tetragonal TaRu(111) on top of hexagonal AlN(10-10), coincidence cell 2 was studied in r2SCAN+rVV10 with HSE06 band edges (remark: this method failed a lab check: a barrier's change between two metals on one substrate), where its φ_Bn equals 2.39 eV and its φ_Bp equals 3.26 eV.
the orthorhombic Ru4Si3(001)/tetragonal Th2N2Te(102) interface was studied in r2SCAN+rVV10 (remark: this method failed a lab check: work of separation), where its work per unit area to separate the interface into two free surfaces equals 1.79 J m-2.
SiGe(001) covered by Bi was studied in r2SCAN meta-GGA, where its interfacial energy γ equals 0.531 J m-2.
the rhombohedral AlF3(10-11)/hexagonal WSe2(0001) interface was studied in r2SCAN+rVV10, where its work per unit area to separate the interface into two free surfaces equals 0.167 J m-2, its minimum atom–atom distance between film and substrate equals 3.03 Å and its dipole-induced potential shift at the interface equals 0.143 eV.
Fm-3m PbTe(100) on Fm-3m MgO(100) was studied in r2SCAN+rVV10, where its work per unit area to separate the interface into two free surfaces equals 0.412 J m-2, its minimum atom–atom distance between film and substrate equals 3.22 Å and its dipole-induced potential shift at the interface equals 0.446 eV.
the hexagonal Hf(0001)/cubic SrTiO3(100) interface was studied in r2SCAN+rVV10 (remark: this method failed a lab check: work of separation), where its work per unit area to separate the interface into two free surfaces equals 3.11 J m-2.
P21/c Co2Al9(001) on P42/mnm GeO2(100) was studied in r2SCAN+rVV10, where its minimum atom–atom distance between film and substrate equals 1.74 Å and its dipole-induced potential shift at the interface equals -1.65 eV.
cubic Nb3Te(100) on top of TiO2(112) [I4_1/amd] was studied in r2SCAN+rVV10 with HSE06 band edges (remark: this method failed a lab check: a barrier's change between two metals on one substrate), where its φ_Bn equals 0.191 eV and its φ_Bp equals 3.40 eV.
Within r2SCAN+rVV10, the trigonal MgCl2(0001)/monoclinic MnPS3(001) interface is found to have a work per unit area to separate the interface into two free surfaces of 0.235 J m-2, a minimum atom–atom distance between film and substrate of 3.75 Å and a dipole-induced potential shift at the interface of -0.0394 eV.
Within r2SCAN+rVV10 with HSE06 band edges, rhombohedral KPrTe2(10-14) on top of tetragonal AgYTe2(100) (remark: 4f levels left out) is found to have a valence band offset of KPrTe2 with respect to AgYTe2 of -0.160 eV and a conduction band offset of KPrTe2 with respect to AgYTe2 of 0.00468 eV.
Within HSE06+SOC, a Ga0.125In0.875As/Al0.5Ga0.5As0.5Sb0.5 heterostructure, pseudomorphic on In0.375Al0.625As(001) is found to have a valence band offset of Ga0.125In0.875As with respect to Al0.5Ga0.5As0.5Sb0.5 of -0.0767 eV and a theoretical bandgap of Ga0.125In0.875As of 0.376 eV.
the tetragonal SnF4(001)/orthorhombic CsPbBr3(010) interface was studied in r2SCAN+rVV10, where its work per unit area to separate the interface into two free surfaces equals 0.269 J m-2, its minimum atom–atom distance between film and substrate equals 3.28 Å and its dipole-induced potential shift at the interface equals 2.21 eV.
AlAs(001) covered by Nb was studied in r2SCAN with HSE06 band edges (remark: this method failed a lab check: a barrier's change between two contacts on one III–V crystal; this method failed a lab check: a barrier's change between two nitrides or other such compounds on Si or Ge), where its φ_Bn equals 0.881 eV and its φ_Bp equals 1.11 eV.
Ta7C3 [C2/m] was studied in r2SCAN meta-GGA, where its formation enthalpy equals -0.59 eV per atom.
Within r2SCAN+rVV10 with HSE06 band edges, cubic BaSnO3(100) on top of cubic CdS(100), coincidence cell 2 is found to have a valence band offset of BaSnO3 with respect to CdS of -1.00 eV and a conduction band offset of BaSnO3 with respect to CdS of -0.527 eV.
Within r2SCAN meta-GGA, Ta2N3F [C2/m, No. 12] is found to have a theoretical direct band gap of 2.50 eV.
Within r2SCAN+rVV10, ScZrTiReOs2 [P4mm, No. 99] (partner: MgO(001)) is found to have a W_adh with MgO(001) (DFT, r²SCAN+rVV10) of 2.08 J m-2.
Within r2SCAN meta-GGA, PbZn8Sn3O16 [P2] is found to have a density of 6.79 g/cm^3, a signed distance to the hull of all other phases (positive above) of 10 meV/atom and a cohesive energy per atom of 4.09 eV per atom.
Within r2SCAN meta-GGA, ScTi3V4W4B8C4 [Amm2, No. 38] is found to have a net magnetic moment μ of 0.00 μB per atom.
Within r2SCAN+rVV10 with HSE06 band edges, tetragonal GeO2(100) on top of orthorhombic Te2SO7(010) is found to have a valence band offset of GeO2 with respect to Te2SO7 of 0.949 eV and a conduction band offset of GeO2 with respect to Te2SO7 of -0.127 eV.
Within HSE06+SOC, a Ge0.90625Si0.09375/ZnSe0.625S0.375 heterostructure, pseudomorphic on GaAs(110) is found to have a valence band offset of Ge0.90625Si0.09375 with respect to ZnSe0.625S0.375 of 1.68 eV, a theoretical bandgap of Ge0.90625Si0.09375 of 0.745 eV and a theoretical bandgap of ZnSe0.625S0.375 of 2.41 eV.
Within r2SCAN+rVV10 with HSE06 band edges, orthorhombic NiSi(011) on top of cubic CdF2(111) (remark: this method failed a lab check: a barrier's change between two metals on one substrate) is found to have a φ_Bn of 0.0109 eV and a φ_Bp of 5.21 eV.
hexagonal hafnium diboride (partner: Cu(001), face: (0 0 1)) was studied in a learned potential, on a structure that it relaxed and DFT didn't, where its work of adhesion to Cu(001) from a machine-learning potential (structure relaxed with the potential, not with DFT) equals 3.86 J m-2.
Within r2SCAN+rVV10, the cubic LiF(100)/orthorhombic PtO2(110) interface is found to have a work per unit area to separate the interface into two free surfaces of 1.05 J m-2, a minimum atom–atom distance between film and substrate of 1.95 Å and a dipole-induced potential shift at the interface of -2.43 eV.